Simulation summary

SrGeMoO6 (space group P312, No. 149); DFT-r2SCAN; CBM effective mass: 0.86 m_0